DFT results

Q: What does DD-PBE0 on HSE06 geometries give for Mn_{i} in silicon-I (charge 0, spin 3/2, about C3v symmetry, nucleus: Si with 4 Si at 2.34 to 2.42 Å and 1 Mn at 2.43 Å, 2.43 Å from the atom with the most spin, mean of 3 alike) (remark: the isotropic part lacks core polarization)?
A: The ²⁹Si isotropic hyperfine coupling constant is 17.0 MHz and the axial spin-dipolar term b of the ²⁹Si A-tensor (A∥ = a_iso + 2b) is 1.80 MHz.

Task: estimate the HSE06 hybrid DFT result for Cl_{C} in beta-silicon carbide (3C polytype, charge +2, spin 1/2, about Td symmetry, nucleus: Si with 3 C at 1.82 Å and 1 Cl at 2.31 Å, with the most spin, mean of 4 alike) (remark: the cell is far too small for this state; the isotropic part lacks core polarization).
Answer: ²⁹Si isotropic hyperfine coupling constant -13.9 MHz and axial spin-dipolar term b of the ²⁹Si A-tensor (A∥ = a_iso + 2b) -6.92 MHz